Calculated properties

1. Sb2O(SO4)2 [P41212]: r2SCAN meta-GGA bulk-to-shear modulus ratio 1.18, vl 3.28 km/s, speed of sound (transverse waves) 2.07 km/s, Debye sound velocity vD 2.28 km/s, θ_Debye 276 K, minimal lattice thermal conductivity (k_min) 0.68 W m⁻¹ K⁻¹
2. Ca5MgAg4 [P4/mmm]: r2SCAN meta-GGA (remark: metallic, and in good metals electrons carry most of the heat) bulk-to-shear modulus ratio 2.50, vl 3.64 km/s, speed of sound (transverse waves) 1.86 km/s, Debye sound velocity vD 2.08 km/s, θ_Debye 208 K, minimal lattice thermal conductivity (k_min) 0.46 W m⁻¹ K⁻¹